DFT results

compound	functional	remark	result
the gas-phase oxidative addition MoBr4 + NH3 → MoH(NH2)Br4	transition-state theory with Eckart tunneling on ωB97M-V//ωB97X-D3(BJ)	this method missed its lab check on rates; needs a change of spin, so may be far slower; may be far slower at low pressure	log10(k_∞/cm³ molecule⁻¹ s⁻¹) at 100 °C on the singlet surface -38.3; log10(k_∞/cm³ molecule⁻¹ s⁻¹) at 200 °C on the singlet surface -33.1; log10(k_∞/cm³ molecule⁻¹ s⁻¹) at 300 °C on the singlet surface -29.6; log10(k_∞/cm³ molecule⁻¹ s⁻¹) at 400 °C on the singlet surface -27.0
the gas-phase addition MoO2Cl2 + NH3 → MoO(NH2)(OH)Cl2	transition-state theory with Eckart tunneling on PBE0-D3(BJ)//ωB97X-D3(BJ)	not checked against measurements; may be far slower at low pressure	log10 k at 100 °C (high-pressure limit, k in cm³ molecule⁻¹ s⁻¹) -25.9; log10 k at 200 °C (high-pressure limit, k in cm³ molecule⁻¹ s⁻¹) -23.4; log10 k at 300 °C (high-pressure limit, k in cm³ molecule⁻¹ s⁻¹) -21.6; log10 k at 400 °C (high-pressure limit, k in cm³ molecule⁻¹ s⁻¹) -20.4